Computed values

r2SCAN+rVV10 predicts that Sb_2 on TiN(111) whose next N layer is fully replaced by NH (most stable horizontal arrangement) (remark: an idealized termination) has a d_min(Sb-Sb) in the cluster of 2.52 Å, a shortest distance to a surface H atom of 2.76 Å, a Σq_Bader over the cluster atoms of -0.23 e, a ms of the cluster (Hirshfeld, net) of 0.2 Bohr magnetons and a cluster/support interaction energy with the isolated cluster kept at its adsorbed geometry (positive for attraction) of 0.64 eV.